Simulation summary

Formula	Symmetry	System	Functional	Remark	Result
low quartz (SiO2)	-	N_O-F_i, charge +1, spin 1/2, about C1 symmetry, nucleus: F with 1 N at 1.33 Å, part of the defect, 1.33 Å from the atom with the most spin	PBEsol on HSE06 geometries	-	net spin on the atom (in its Voronoi cell) 0.164 electrons
Si	-	point defect Zr_i, charge +2, spin 1, about C3v symmetry, nucleus: Si with 4 Si at 2.35 to 2.36 Å, 5.97 Å from the atom with the most spin, mean of 3 alike	HSE06	-	net spin on the atom (in its Voronoi cell) 0.005 electrons; net s spin on the atom (in its PAW sphere) 0.001 electrons; net p spin on the atom (in its PAW sphere) 0.002 electrons
β-Si3N4	-	O_N-P_Si, charge -1, spin 1/2, on the N site with 3 Si at a mean 1.73 Å, about C1 symmetry, nucleus: Si with 4 N at 1.73 to 1.75 Å, 2.88 Å from the atom with the most spin	r2SCAN on HSE06 geometries	this charge is never the stable one	net spin on the atom (in its Voronoi cell) 0.017 electrons
4H-SiC	P63mc	interstitial B, 4H polytype, charge 0, spin 1/2, about Cs symmetry, nucleus: Si with 4 C at 1.86 to 1.90 Å, 4.38 Å from the atom with the most spin, mean of 2 alike	HSE06	this charge is never the stable one	net spin on the atom (in its Voronoi cell) 0.008 electrons; net s spin on the atom (in its PAW sphere) 0.002 electrons; net p spin on the atom (in its PAW sphere) 0.003 electrons
monoclinic HfO2	P21/c	point defect Fe_i, charge +3, spin 3/2, about Ci symmetry, nucleus: Fe with 4 O at 1.81 to 1.85 Å and 2 Hf at 2.58 to 2.59 Å, part of the defect and with the most spin	HSE06	-	net spin on the atom (in its Voronoi cell) 2.795 electrons; net s spin on the atom (in its PAW sphere) 0.037 electrons; net p spin on the atom (in its PAW sphere) 0.023 electrons; net d spin on the atom (in its PAW sphere) 2.712 electrons
anatase TiO2	-	point defect Cu_Ti, charge +1, spin 2, about Cs symmetry, nucleus: Ti with 6 O at 1.84 to 2.28 Å, 3.32 Å from the atom with the most spin	DD-PBE0 on HSE06 geometries	a lower, rearranged state exists	net spin on the atom (in its Voronoi cell) -0.037 electrons
Si2N2O	Cmc21	point defect P_Si, charge 0, spin 1/2, about C1 symmetry, nucleus: P with 1 O at 1.69 Å and 3 N at 1.70 to 1.81 Å, part of the defect and with the most spin	DD-PBE0 on HSE06 geometries	this charge is never the stable one	net spin on the atom (in its Voronoi cell) 0.467 electrons